AcKPb2Se4 [I4/mmm] by r2SCAN meta-GGA => density 6.623 g/cm³, mean distance to the nearest neighbour 3.118 Å, lattice constant a 6.284 Å, lattice constant c 12.65 Å, mean distance from the K site to its 6 nearest neighbours 3.178 Å
AuCu2In2PdZr2 [P-4m2] by r2SCAN meta-GGA => density 9.978 g/cm³, mean distance to the nearest neighbour 2.821 Å, lattice constant a 4.610 Å, lattice constant c 6.598 Å, mean distance from the Au site to its 8 nearest neighbours 2.856 Å
S2Sn2Te [C2/m] by rVV10 => density 5.231 g/cm³, mean distance to the nearest neighbour 2.762 Å, lattice constant a 19.96 Å, lattice constant b 4.096 Å, lattice constant c 6.993 Å, β of the conventional cell 107.6 °
SnZr2S3Se3 [P3m1] by r²SCAN+D3(BJ) => density 4.819 g/cm³, mean distance to the nearest neighbour 2.611 Å, lattice constant a 3.733 Å, lattice constant c 18.11 Å, mean distance from the Sn site to its 6 nearest neighbours 2.638 Å
AlAsGa2Sb2 [P3m1] by r2SCAN meta-GGA => density 4.961 g/cm³, mean distance to the nearest neighbour 2.558 Å, lattice constant a 4.244 Å, lattice constant c 10.41 Å, mean distance from the As site to its 4 nearest neighbours 2.534 Å
Mg2PbSe3 [C2/m] by HSE06 hybrid DFT => density 5.845 g/cm³, mean distance to the nearest neighbour 2.808 Å, mean distance from Se to its 6 nearest neighbours 2.863 Å
As3GaIn3Sb [Pm] by r2SCAN meta-GGA => density 5.510 g/cm³, mean distance to the nearest neighbour 2.587 Å, lattice constant a 7.495 Å, lattice constant b 4.317 Å, lattice constant c 7.515 Å, β of the conventional cell 109.4 °
LaO6Y3 [Cm] by r2SCAN meta-GGA => density 5.833 g/cm³, mean distance to the nearest neighbour 2.265 Å, lattice constant a 13.43 Å, lattice constant b 3.678 Å, lattice constant c 6.563 Å, β of the conventional cell 118.2 °
Ag2Zn4AlSi [P-6m2] by r2SCAN meta-GGA => density 6.691 g/cm³, mean distance to the nearest neighbour 2.576 Å, lattice constant a 4.375 Å, lattice constant c 7.968 Å, mean distance from the Ag site to its 11 nearest neighbours 2.729 Å
Al2BeSe2Te2 [P1] by r2SCAN meta-GGA => density 4.384 g/cm³, mean distance to the nearest neighbour 2.374 Å, lattice constant a 5.589 Å, lattice constant b 5.680 Å, lattice constant c 6.873 Å, mean distance from Te to its 3 nearest neighbours 2.575 Å
GaHf3Ir6Zn2 [Immm] by r2SCAN meta-GGA => density 16.87 g/cm³, mean distance to the nearest neighbour 2.717 Å, lattice constant a 4.288 Å, lattice constant b 6.739 Å, lattice constant c 12.87 Å, mean distance from the Ir site to its 8 nearest neighbours 2.727 Å
Ti3SnN2 [P63/mmc] by r2SCAN meta-GGA => density 6.379 g/cm³, mean distance to the nearest neighbour 2.240 Å, lattice constant a 3.056 Å, lattice constant c 18.69 Å, mean distance from the Sn site to its 12 nearest neighbours 2.986 Å